First-principles data

Compound, Case, Functional, Remark, "Ga 2p chemical shift in binding energy, referenced to the average of all Ga sites in the defect-free film [eV]"
non-crystalline In–Ga–Zn oxide with [In]:[Ga]:[Zn] = 1:3:2, "Ga atom (neighbours O at 1.83, 1.86 and 1.96 Å; H at 1.56 Å; nearest metal Ga at 2.90 Å; 1.56 Å from the defect) at an O vacancy holding two H (charge +2; as one H on metal and a hydroxyl; the missing O was bonded to 2 Ga and 2 Zn; nearest metals Zn at 1.5 Å, Ga at 1.9 Å, Zn at 2.2 Å, Ga at 2.3 Å and Ga at 3.3 Å)", r2SCAN ΔSCF, "not checked against measurements; a learned potential made the glass; without the cell's charged background, about 0.2 eV higher per unit of positive charge", 0.49